Computed values

Ir interstitial in a-Ta₄N, relaxed from the largest voids, mean over sites by RPBE on r2SCAN geometries (remark: not checked against measurements; a learned potential made the glass) → E_sol vs. bulk Ir -1.26 eV
an extra Cu atom in amorphous Ni50Ta50, relaxed from the largest voids, mean over sites by PBEsol on r2SCAN geometries (remark: not checked against measurements; a learned potential made the glass) → E_sol vs. bulk Cu 0.64 eV
an extra Ge atom in hydrogenated amorphous silicon nitride (SiN:H) with 20% H, charge +4, Fermi level at mid-gap, mean over cells' lowest sites by HSE06 on r2SCAN geometries (remark: not checked against measurements; the glass is a bond-switching model; the guest binds to a flaw of the glass in some cells) → formation energy with μ_Ge set to the energy of an isolated Ge atom 4.29 eV
TiAl (space group P4/mmm), C trapped at a vacancy of Ti, C next to 2 Al and 3 Ti, including the vacancy's formation, C taken from diamond, removed Ti referred to the pure element by r2SCAN (remark: not checked against measurements; run without spin, though r2SCAN would give the crystal moments; a site further from the vacancy may bind it more) → solution energy without ZPE correction 1.69 eV
ZrN (space group Fm-3m), Al on N's site by optB86b-vdW on r2SCAN geometries (remark: not checked against measurements) → solution energy of Al relative to bulk Al and N₂ 8.05 eV
copper (space group Fm-3m), W at a substitutional site by PBEsol on r2SCAN geometries (remark: not checked against measurements) → impurity formation energy of W with μ_W = E_bulk(W) 2.11 eV
scandium trialuminide (space group Pm-3m), B interstitial, most stable site, B next to 4 Al and 2 Sc, B taken from B2H6 with release of H2 by PBEsol on rescaled r2SCAN geometries (remark: not checked against measurements) → solution energy without ZPE correction 1.62 eV, solution energy including r2SCAN zero-point energy 1.31 eV
W interstitial in a-Ta₂N, relaxed from the largest voids, mean over sites by r2SCAN (remark: not checked against measurements; a learned potential made the glass; the glass settled further at some sites) → E_sol vs. bulk W 0.61 eV
Ir interstitial in a-SiO₂, charge +1, Fermi level at mid-gap, mean over cells' lowest sites by r2SCAN+rVV10 on r2SCAN geometries (remark: not checked against measurements; a learned potential made the glass) → E_sol vs. bulk Ir 5.56 eV, formation energy with μ_Ir set to the energy of an isolated Ir atom -2.01 eV
amorphous Si4O5N2, one triplet O2 molecule, at one cell's lowest site, centred 3.04 Å from the nearest atom of the undisturbed glass, closest contact O to O 3.00 Å by r2SCAN+rVV10 (remark: not checked against measurements; a learned potential made the glass; the search can miss sites where the gas takes an electron or reacts) → E_sol (vs. free gas, < 0 if bound) -0.31 eV, ΔZPE of dissolution 0.02 eV
titanium disilicide (space group Fddd), Pt interstitial by PBEsol on r2SCAN geometries (remark: not checked against measurements) → impurity formation energy of Pt with μ_Pt = E_bulk(Pt) 1.76 eV
CoAl (space group Pm-3m), Cl trapped at a vacancy of Co, Cl next to 8 Al and 5 Co, including the vacancy's formation, Cl taken from Cl2 gas, removed Co referred to the pure element by r2SCAN+rVV10 on rescaled r2SCAN geometries (remark: not checked against measurements; run without spin, though r2SCAN would give the crystal moments) → solution energy without ZPE correction 4.65 eV, solution energy including r2SCAN zero-point energy 4.67 eV
amorphous organosilicate dielectric (SiCOH) averaging 0.33 methyl groups per silicon atom (simulated as Si₃₀C₁₀O₅₅H₃₀), one HF molecule, at one cell's lowest site, centred 2.62 Å from the nearest atom of the undisturbed glass, closest contact H to O 1.67 Å by r2SCAN on r2SCAN+rVV10 geometries (remark: not checked against measurements; the glass is a bond-switching model) → E_sol (vs. free gas, < 0 if bound) -0.44 eV
rhenium (space group P6₃/mmc), Ti at a substitutional site by RPBE on r2SCAN geometries (remark: not checked against measurements) → impurity formation energy of Ti with μ_Ti = E_bulk(Ti) 0.26 eV
NiSi (space group Pnma), Ga on Ni's site, rich limits set by the pure elements or spontaneous vacancies, ignoring other compounds by optB86b-vdW on r2SCAN geometries (remark: not checked against measurements) → dissolution energy of Ga from bulk Ga (Ni-rich) 2.68 eV, dissolution energy of Ga from bulk Ga (Si-rich) 1.70 eV
Ta2N (space group P-31m), Si on N's site, the lowest of the inequivalent sites, rich limits set by the pure elements or spontaneous vacancies, ignoring other compounds by r2SCAN (remark: not checked against measurements) → dissolution energy of Si from bulk Si (Ta-rich) 2.07 eV, dissolution energy of Si from bulk Si (N-rich) 5.15 eV
Rh interstitial in a-W₂C, relaxed from the largest voids, mean over sites by PBEsol on r2SCAN geometries (remark: not checked against measurements; a learned potential made the glass; the glass settled further at some sites) → E_sol vs. bulk Rh 0.23 eV
Ni₂Al₃ (space group P-3m1), H interstitial, most stable site, H next to 1 Ni and 1 Al, H taken from H2 gas by r2SCAN (remark: not checked against measurements) → solution energy without ZPE correction 0.37 eV, ZPE-corrected solution energy 0.43 eV
amorphous Si₃₆O₇₅H₆ cell representing SiO₂ with one OH per six silicon atoms, one HCl molecule, at one cell's lowest site, centred 2.49 Å from the nearest atom of the undisturbed glass, closest contact H to O 1.69 Å by rev-vdW-DF2 on r2SCAN+rVV10 geometries (remark: not checked against measurements; the glass is a bond-switching model) → E_sol (vs. free gas, < 0 if bound) -0.46 eV
hydrogenated amorphous silicon nitride (SiN:H) with 20% H (modelled as Si44N62H26), one Xe atom, at one cell's lowest site, centred 2.13 Å from the nearest atom of the undisturbed glass, closest contact Xe to H 2.40 Å by rev-vdW-DF2 on r2SCAN+rVV10 geometries (remark: not checked against measurements; the glass is a bond-switching model) → E_sol (vs. free gas, < 0 if bound) 1.44 eV
TiAlN₂ (space group I4₁/amd), F bound to the N vacancy, F next to 3 Al and 3 Ti, including the vacancy's formation, F taken from HF with release of H2, removed N referred to the pure element by RPBE on rescaled r2SCAN geometries (remark: not checked against measurements) → solution energy without ZPE correction 2.56 eV, solution energy including r2SCAN zero-point energy 2.50 eV
CH₂-bridged OSG (SiCOH) with CH₂ at 25% of the bridging sites (modeled as Si₃₂C₁₆O₄₈H₃₂), one Ne atom, at one cell's lowest site, centred 2.73 Å from the nearest atom of the undisturbed glass, closest contact Ne to H 2.74 Å by r2SCAN+rVV10 (remark: not checked against measurements; the glass is a bond-switching model) → E_sol (vs. free gas, < 0 if bound) -0.14 eV, ΔZPE of dissolution 0.01 eV
an extra Rh atom in amorphous Al2O3, charge +1, Fermi level at mid-gap, mean over cells' lowest sites by DD-PBE0 on r2SCAN geometries (remark: not checked against measurements; a learned potential made the glass) → formation energy with μ_Rh set to the energy of an isolated Rh atom -2.24 eV
amorphous Si2N2O, one Ne atom, at one cell's lowest site, centred 2.56 Å from the nearest atom of the undisturbed glass, closest contact Ne to O 2.62 Å by r2SCAN on r2SCAN+rVV10 geometries (remark: not checked against measurements; a learned potential made the glass) → E_sol (vs. free gas, < 0 if bound) 0.09 eV
amorphous Si₄₂C₁₀O₆₄ cell representing H-free SiOC with 9 at.% C, one H2 molecule, at one cell's lowest site, centred 3 Å from the nearest atom of the undisturbed glass, closest contacts H to O 2.71 Å and H to O 2.80 Å by r2SCAN on r2SCAN+rVV10 geometries (remark: not checked against measurements; the glass is a bond-switching model) → E_sol (vs. free gas, < 0 if bound) -0.04 eV
cobalt disilicide (space group Fm-3m), Ni substitutional on Si by optB86b-vdW on r2SCAN geometries (remark: not checked against measurements) → defect formation energy of dissolved Ni, chemical potentials fixed by bulk Ni and bulk Si 1.03 eV
amorphous SiO2 of ordinary density, built by bond switching, one CH4 molecule, at one cell's lowest site, centred 2.83 Å from the nearest atom of the undisturbed glass, closest contact H to O 2.39 Å by r2SCAN on r2SCAN+rVV10 geometries (remark: not checked against measurements; the glass is a bond-switching model) → E_sol (vs. free gas, < 0 if bound) 0.06 eV
In interstitial in a-Al₃O₃N, charge 0, mean over cells' lowest sites by DD-PBE0 on r2SCAN geometries (remark: not checked against measurements; a learned potential made the glass; charge or spin leaves the guest in some cells; an electronic state is unsure) → formation energy with μ_In set to the energy of an isolated In atom 1.54 eV
an extra Pb atom in amorphous Si3N4, charge 0, mean over cells' lowest sites by r2SCAN (remark: not checked against measurements; a learned potential made the glass; the guest binds to a flaw of the glass in some cells) → E_sol vs. bulk Pb 1.67 eV, formation energy with μ_Pb set to the energy of an isolated Pb atom -1.14 eV
extra Li atom in porous OSG (SiCOH) with CH3:Si = 2:3, charge +1, Fermi level at mid-gap, mean over cells' lowest sites by HSE06 on r2SCAN geometries (remark: not checked against measurements; the glass is a bond-switching model) → formation energy with μ_Li set to the energy of an isolated Li atom -3.20 eV
dititanium nitride (space group P4₂/mnm), O bound to the N vacancy, O next to 6 Ti, including the vacancy's formation, O taken from O2 gas, removed N referred to the pure element by PBEsol on rescaled r2SCAN geometries (remark: not checked against measurements) → solution energy without ZPE correction -1.39 eV, solution energy including r2SCAN zero-point energy -1.35 eV
moly disilicide (space group I4/mmm), Al substitutional on Mo by PBEsol on r2SCAN geometries (remark: not checked against measurements; may not be converged with the cell's size) → defect formation energy of dissolved Al, chemical potentials fixed by bulk Al and bulk Mo 3.54 eV